[r2SCAN+rVV10] Co (0001), bare, tricarbonyl(trimethylenemethane)ruthenium adsorbed on a full inhibitor layer of butanethiol (bound by BuSH → C4H9S* + ½ H2; 6.1 per nm²), less one molecule per cell,, lateral cell area: 1.47 nm²: shortest O–C distance between the molecule and an inhibitor (O in the molecule, C in the inhibitor) = 2.97 Å, vertical distance of the precursor's Ru above the undisturbed layer's highest heavy atom = 2.3 Å, Bader net charge of the adsorbate = -0.01 e
[r2SCAN+rVV10] bare Ru(0001), Hf(NO3)4 adsorbed on a full inhibitor layer of acetylacetone (enol) (bound by Hacac → C5H7O2* + ½ H2; 2.5 per nm²), 1.57 nm² cell (remark: it binds more strongly between the inhibitors; the adsorbed precursor is ionized, so this holds only at about one per cell): shortest O–C distance between the molecule and an inhibitor (O in the molecule, C in the inhibitor) = 2.91 Å, vertical distance of the precursor's Hf above the undisturbed layer's highest heavy atom = 0.3 Å, Bader net charge of the adsorbate = -0.44 e